Computed values

Measurements on In0.5Ga0.5Sb (alloy, F-43m) find a band gap of 0.34 eV.
Q: What does HSEsol give for ordered In₀.₅Ga₀.₅Sb (Pmn2₁)?
A: The computed energy band gap is 0.32 eV.

Q: What does DFT-HSE06 give for LaBiIn2O6 (Pmn21)?
A: The computed energy band gap is 4.03 eV.

Task: estimate the BEEF-vdW result for the (100) facet of BaAgSF (P4/nmm) (4.2 Å film).
Answer: computed energy band gap 1.27 eV

Task: estimate the DFT-HSE06 result for the (100) surface of Pt4Cu3Al (C2/m) (7.9 Å film).
Answer: computed energy band gap 0.00 eV

Task: estimate the optB88-vdW result for Ir₆NiRu (Cmmm).
Answer: computed energy band gap 0.00 eV

Q: What does DFT-r2SCAN give for Cs₂Rb₂Cd₄Sb₃As (I4mm)?
A: The computed energy band gap is 0.00 eV.

Task: estimate the r²SCAN+rVV10 result for the (010) facet of Cu₂CdGeS₃Se (Cm) (3.9 Å film).
Answer: computed energy band gap 1.86 eV

Q: What does r²SCAN+SOC give for the (10-10) surface of LaIrSn (P-62m) (6.4 Å film)?
A: The computed energy band gap is 0.00 eV.

Task: estimate the DFT (LDA) result for the (010) facet of Cu₂GeTe₃ (Imm2) (6.3 Å film).
Answer: computed energy band gap 0.00 eV

Q: What does PBEsol+DMFT give for Co6Pd (R-3m)?
A: The computed energy band gap is 0.00 eV.

Q: What does DFT-PBEsol give for the (010) facet of In₅P₂As₂Sb (Cm) (4.3 Å film)?
A: The computed energy band gap is 1.53 eV.

Task: estimate the DFT-HSE06 result for the (100) surface of Sn2SbSe4 (Fdd2) (10.4 Å film).
Answer: computed energy band gap 0.00 eV

Q: What does r²SCAN+D3(BJ) give for a 2D sheet of IrNi₃Se₈ (P3̄m1) (2 layers)?
A: The computed energy band gap is 0.00 eV.

Task: estimate the HISS result for a sheet of In2Ga6Se7S (Cm) (2 layers).
Answer: computed energy band gap 2.72 eV

Q: What does DFT-HSE06 give for the (110) facet of AuInSb (F4̄3m) (9.4 Å film)?
A: The computed energy band gap is 0.00 eV.

Q: What does DFT-HSE06 give for VS (P6̄m2)?
A: The computed energy band gap is 0.00 eV.

Task: estimate the r²SCAN+SOC result for Mg₅Pt₃ (I4/mcm).
Answer: computed energy band gap 0.00 eV

Q: What does HSEsol give for a thin film exposing the (010) face of Sr₂CuGe₂ (about 9 Å thick (on the ordered crystal's own axes))?
A: The computed energy band gap is 0.00 eV.

Q: What does r²SCAN+SOC give for the (100) facet of SrMgAg (P4/nmm) (6.8 Å film)?
A: The computed energy band gap is 0.00 eV.

Task: estimate the PBEsol+DMFT result for AgAu₂VSe₄ (P4̄2m).
Answer: computed energy band gap 0.00 eV

Task: estimate the HISS result for Pt₄Cu₃ (I4/mmm).
Answer: computed energy band gap 0.00 eV

Q: What does DFT-r2SCAN give for the (010) facet of Mg₃Se₂Te (Cc) (6.5 Å film)?
A: The computed energy band gap is 3.03 eV.

Task: estimate the DFT (LDA) result for the (101) facet of Mg₄Pd₅Bi (P4/mmm) (9.5 Å film).
Answer: computed energy band gap 0.00 eV

Task: estimate the DFT-HSE06 result for the (110) facet of Y₅PdCu₄ (P4/mmm) (4.9 Å film).
Answer: computed energy band gap 0.00 eV